DFT results

Al$_{2}$FePt (P4/mmm) by DFT (r2SCAN) => mean interband ε″ (800–2500 nm) 13
BeN$_{2}$Th (Cmcm) by DFT (r2SCAN) => first-neighbor distance r(Be–N) 1.65 Å, first-neighbor distance r(Th–N) 2.46 Å
Ag$_{2}$CeRb$_{2}$Te$_{4}$ (C2/m) by r²SCAN+rVV10 => electron effective mass m$_{e}$* along the b direction 9.9 m_0
CsGdMgSe3 (Cmcm) by hybrid DFT (HSE06) => calculated electronic band gap 3.3 eV